Calculated properties

antiperovskite Ca3SnO [Pm-3m], As substituting for Sn, 1 in 8 by LDA (remark: doubtful) → net spin moment of the cell 0.003 μB, largest spin moment on one atom 0.000 μB
barium iron tantalate [P4/mmm, tetragonal], N_{O} (next to 2 Ta), 1 in every 24 substituted by r²SCAN (remark: not the ground state; doubtful) → net spin moment of the cell 18.99 μB
CaZrFe₄Si₄ [P4/mmm, tetragonal], Ge_{Si} (5-fold site), 1 in every 16 substituted by HLE17 (remark: doubtful) → net spin moment of the cell 29.59 μB
Sr₃NiPtO₆ [R3̄c, rhombohedral], Ptᵢ⁰, 44-atom simulation cell by r²SCAN → net spin moment of the cell 8 μB, largest spin moment on one atom 1.645 μB
RbLiZnSe₂ [I4̄m2, tetragonal], Sb_{Se}, 1 in every 18 substituted by r²SCAN → net spin moment of the cell 1 μB, largest spin moment on one atom 0.345 μB
CdZn₇O₈ [Pmm2, orthorhombic], V_{Zn}⁰ (site 4 of 4), 32-atom simulation cell by optB86b-vdW (remark: doubtful: the moment doesn't fit the electron count, so bands are partly filled on this k-mesh) → net spin moment of the cell 1.548 μB, largest spin moment on one atom 0.269 μB
silver tetrathiophosphate [Pmn2₁, orthorhombic], Co_{Ag} (site 2 of 2), 1 in every 12 substituted by r²SCAN → net spin moment of the cell 2 μB, largest spin moment on one atom 1.833 μB
Ti₃SiO₈ [Cm, monoclinic], V_{Ti}⁰ (4-fold site), 36-atom simulation cell by r2SCAN+D3(BJ) → net spin moment of the cell 4 μB, largest spin moment on one atom 1.253 μB